Computed values

## ordered BeGeP0.5Sb0.5As in No. 6, ordering with P1 symmetry, 50% of pairs unlike
PBEsol results
remark: doubtful: it relaxed to a cell whose proportions differ from the given one's by over 8%
atomic volume: 20.2 Å³/atom

## Li2PdS2 in Cmc21
vdW-DF3-opt1 results
m_h* (harmonic average over directions): 0.884 m₀